Task: estimate the r2SCAN on HSE06 geometries result for the nitrogen–gallium complex (N_{O}–Ga_{Mg}) in magnesium monoxide [Fm-3m] (charge +1, spin 1/2, about C2v symmetry, nucleus: Mg with 5 O at 2.04 to 2.13 Å and 1 N at 2.17 Å, 2.17 Å from the atom with the most spin, mean of 4 alike) (remark: the isotropic part lacks core polarization).
Answer: isotropic ²⁵Mg hyperfine coupling a 0.15 MHz and axial ²⁵Mg hyperfine coupling b (A∥ = a + 2b) -0.98 MHz